Simulation summary

With GW (G₀W₀@PBE), we obtain for Tl3SbTe3 (#160) a calculated lowest direct band-gap energy E_dir of 0.999 eV. With HSE06, we obtain for WTiO5 (#107) a calculated lowest direct band-gap energy E_dir of 1.921 eV. Calculations on InScO3 (#148) with GW (G₀W₀@PBE) yield a calculated lowest direct band-gap energy E_dir of 4.855 eV. With LDA, we obtain for InSc3N4 (#221) a calculated lowest direct band-gap energy E_dir of 0.636 eV. With PBEsol, we obtain for BeSc2P2Te (P-6m2) a calculated lowest direct band-gap energy E_dir of 1.243 eV. With HSE06, we obtain for Ge3Hf3N8 (P-6) a calculated lowest direct band-gap energy E_dir of 2.874 eV. With PBE, we obtain for Pb5STe4 (I4/mmm) (+1.5% biaxial strain in the (001) plane, other dimensions held) a calculated lowest direct band-gap energy E_dir of 0.583 eV. Calculations on MgBaC2O6 (#166) ((10-10) in-plane biaxial strain of +0.75%) with r²SCAN yield a calculated lowest direct band-gap energy E_dir of 4.758 eV. With RPBE, we obtain for zinc(II) selenide (uniaxial [111] strain of +2%, laterally clamped) a calculated lowest direct band-gap energy E_dir of 1.063 eV. Experiment gives ZnSe (F-43m) a band gap of 2.7 eV (p-type). Calculations on SnTi2CdO6 (#146) with PBEsol+U yield a calculated lowest direct band-gap energy E_dir of 2.055 eV. With HSE06, we obtain for Cu2Li2SeTe (#99) a calculated lowest direct band-gap energy E_dir of 1.772 eV. With LDA, we obtain for Y2NBr3 (#72) a calculated lowest direct band-gap energy E_dir of 2.801 eV. Calculations on HfGeSi2O8 (Pmmm) (at 5 GPa) with r²SCAN yield a calculated lowest direct band-gap energy E_dir of 2.398 eV. Calculations on carbon dioxide (#136) with r²SCAN yield a calculated lowest direct band-gap energy E_dir of 1.460 eV. Calculations on Ga4P3As (#38) (at the lattice parameters of Ga4P3Sb) with PBEsol yield a calculated lowest direct band-gap energy E_dir of 0.577 eV. Calculations on SiGe (#6) with HSE06@PBE yield a calculated lowest direct band-gap energy E_dir of 0.857 eV.